Calculated properties

## wurtzite GaN (space group P6₃mc, #186), rhodium interstitial defect, charge +1, spin 1, about C3v symmetry, nucleus: N with 4 Ga at 1.94 to 1.95 Å, 5.52 Å from the atom with the most spin, mean of 3 alike
DD-PBE0 on HSE06 geometries results
isotropic ¹⁴N hyperfine coupling a: 1.27 MHz
axial ¹⁴N hyperfine coupling b (A∥ = a + 2b): 0.20 MHz
quadrupole coupling eQVzz/h of ¹⁴N: 0.05 MHz
net spin on the atom (in its Voronoi cell): 0.007 electrons

## wurtzite AlN (space group P6₃mc, #186), aluminum-site sodium, charge +2, spin 1, about C3v symmetry, nucleus: N with 4 Al at 1.86 to 1.90 Å, 2.86 Å from the atom with the most spin, mean of 6 alike
PBEsol on HSE06 geometries results
remark: the ground state is unsure; may be spin-contaminated
isotropic ¹⁴N hyperfine coupling a: 1.01 MHz
axial ¹⁴N hyperfine coupling b (A∥ = a + 2b): 1.68 MHz
quadrupole coupling eQVzz/h of ¹⁴N: 0.19 MHz
net spin on the atom (in its Voronoi cell): 0.064 electrons

## BN (space group F4̄3m, #216), beryllium–magnesium defect pair (Be_B–Mg_B), charge -1, spin 1/2, about Cs symmetry, nucleus: N with 2 B at 1.49 Å, 1 Be at 1.64 Å and 1 Mg at 1.85 Å, with the most spin
PBEsol on HSE06 geometries results
isotropic ¹⁴N hyperfine coupling a: 16.8 MHz
axial ¹⁴N hyperfine coupling b (A∥ = a + 2b): 22.1 MHz
quadrupole coupling eQVzz/h of ¹⁴N: 1.48 MHz
net spin on the atom (in its Voronoi cell): 0.400 electrons